DFT results

According to BLYP, a SnGe3(11-20) slab in R-3, No. 148 (15.5 Å slab) (remark: doubtful: it includes the strain energy of another functional's geometry) has a surface energy of 0.3 J/m2.
At the r2SCAN+rVV10 level, neutral antisite Mn on the As sublattice (Mn(As)) (site 2 of 2) in MnHfAs2O8 in I-4m2, No. 119 (36-atom cell, chemical potentials of the pure elements) (remark: not the ground state) shows a defect formation energy of -0.5 eV.
According to BLYP, the (001) surface of Fe3Co2Pt4 in C2/m (15.0 Å film) has a density of states within about 0.2 eV of the Fermi level of 0.805 states/eV per atom, a spin polarisation near the Fermi level of -47.02 % and a largest spin moment on one atom of 3.172 μB.
At the HSEsol level, a TiRuAgAl(100) slab in I-4m2, No. 119 (5.6 Å slab) (remark: doubtful: it includes the strain energy of another functional's geometry) shows a surface energy of 2.1 J/m2.